According to DFT (PBEsol), a sheet of W2SSe3 has a mean in-plane Young's modulus of the sheet of 131.1 N/m.